the reaction RuCl4* → RuCl3* + Cl* on Ru(0001) precovered with 23.6 B per nm² (1.02 nm² cell) was studied in rev-vdW-DF2 (remark: this method missed its lab check on clean surfaces' barriers; the layer has a lower arrangement that the search missed; the barrier may be far too high, as the path may not begin at the reactant's lowest pose; the layer rearranges into a higher form than its reference, and a lower one may exist; the search may have missed a lower arrangement of the layer), where its ETS relative to the gas-phase reactant equals -4.12 eV and its transition-state destabilisation relative to the clean surface, both energies referenced to the gas (positive = less stable) equals 1.79 eV.
H2O2* → 2 OH* on Cl-precovered Mo(110) (8.9 Cl/nm²) (1.12 nm² cell) was studied in optB88-vdW//rev-vdW-DF2 (remark: the same calculation in rev-vdW-DF2 missed its lab check on clean surfaces' barriers; the barrier may be too high, as the path starts above the reactants' lowest state; the layer rearranges into a higher form than its reference, and a lower one may exist; the saddle is mainly another motion than the bond's breaking), where its ETS relative to the gas-phase reactant equals 0.71 eV.
Within optB88-vdW//rev-vdW-DF2, the reaction RhH(CO)4* → Rh(CO)4* + H* on Rh(111) precovered with 6.0 CO per nm² (1.01 nm² cell) (remark: the same calculation in rev-vdW-DF2 missed its lab check on clean surfaces' barriers; the layer rearranges into a higher form than its reference, and a lower one may exist; any barrier to entering the layer is left out) is found to have an ETS relative to the gas-phase reactant of -3.04 eV.